First-principles data

At the HSE06 on r2SCAN geometries level, the recoil ejection of S from the surface of reconstructed clean m-HfO2(001) surface, subsequently with S substituted for O at 11.4 nm⁻² (kick along the outward normal to the S atom, which has 6 S-Hf bonds to the surface and lies 1.84 Å below the highest atom, 1.06 nm² cell at 0 K) (remark: not checked against measurements) shows an unrelaxed removal energy of neutral S (all atoms fixed) of 6.45 eV.